Simulation summary

| Formula | Symmetry | Case | Functional | Remark | Result |
|---|---|---|---|---|---|
| CrSrF$_5$ | C2/c, no. 15 | - | r²SCAN+U | - | net magnetic moment μ 0.0 μ_B/atom |
| Ni2(PO4)F | Cc | - | DFT (r2SCAN) | - | incompressibility 137 GPa |
| Al$_6$Ca$_2$SrBa$_6$O$_{18}$ | R$\bar{3}$m, no. 166 | - | DFT (r2SCAN) | - | density ρ 4.55 g/cm3; energy relative to competing phases 16 meV atom⁻¹; E$_{coh}$ 5.95 eV atom⁻¹ |
| PtAcAs | P2$_1$3, no. 198 | - | DFT (r2SCAN) | - | incompressibility 88 GPa |
| In$_2$GeSe | I$\bar{4}$2d, no. 122 | - | hybrid DFT (HSE06) | - | calculated minimum direct band gap 0.49 eV |
| IrRh$_3$RuV | Amm2, no. 38 | - | DFT (r2SCAN) | - | volume per atom 14 Å³/atom |
| Sn$_3$Ge | Cc, no. 9 | - | DFT (PBEsol) | - | E$_{form}$ 0.1 eV atom⁻¹ |
| Sb$_2$O$_3$F$_3$ | R32, no. 155 | - | r²SCAN+rVV10 | - | net magnetic moment μ 0.0 μ_B/atom |
| monoclinic Y2MnO5 | C2/m | temperature: 300 | DFT (r2SCAN) | - | τ$_{4ph}$⁻¹/τ$_{tot}$⁻¹ for heat-carrying modes (r2SCAN-BTE, T = 300 K) 2.0 %; cutoff MFP giving half of the total lattice thermal conductivity at room temperature by the BTE with the r2SCAN meta-GGA 86.9 nm |
| Ga$_2$ZnSiSb$_4$ | I$\bar{4}$, no. 82 | temperature: 300 | Boltzmann equation in PET-MAD, on a structure that the potential relaxed and DFT didn't | - | average lattice thermal conductivity at room temperature from the Boltzmann transport equation with a machine-learned potential 28.77 W m-1 K-1; maximum directional lattice thermal conductivity κ$_{lat}$ at room temperature (BTE with MLIP force constants) 29.83 W m-1 K-1; LTC in the most thermally resistive direction at room temperature from the phonon Boltzmann equation with MLIP force constants 26.66 W m-1 K-1; κ$_L$,max/κ$_L$,min at room temperature (MLIP, BTE) 1.12; isotopically pure mean κ$_L$ at room temperature (MLIP, BTE) 29.35 W m-1 K-1; average phonon linewidth as a percentage of frequency at room temperature from a BTE calculation with a machine learning potential (MLP) 0.56 % |
| InErO$_3$ | R3c, no. 161 | - | hybrid DFT (HSE06) | 4f levels left out | calculated minimum direct band gap 4.18 eV; calculated electronic band gap E$_g$ with SOC included 4.14 eV |
| zinc metagermanate ilmenite | - | - | DD-RSH-CAM with spin-orbit coupling | - | calculated E$_g$^dir − E$_g$ (DD-RSH-CAM) 0.21 eV |
| Fe$_3$Mn$_5$Si$_{16}$ | Cm, no. 8 | - | r²SCAN+DMFT at 600 K with a fixed double counting, paramagnetic, from the conductivity under 0.5 eV | - | DMFT plasma energy from the partial conductivity sum rule with a cutoff of 0.5 eV 2.23 eV |
| strontium zinc oxide | I$\bar{4}$m2, no. 119 | - | DFT (r2SCAN) | - | net magnetic moment μ 0.0 μ_B/atom |
| AlGaN$_2$ | P3m1, no. 156 | - | r²SCAN+rVV10 | - | shear modulus of elasticity 122 GPa; Young modulus 306 GPa |
| Sr$_2$RuC$_{18}$H$_{18}$Cl$_6$ | P$\bar{3}$, no. 147 | - | r²SCAN+rVV10 | - | net magnetic moment μ 0.0 μ_B/atom |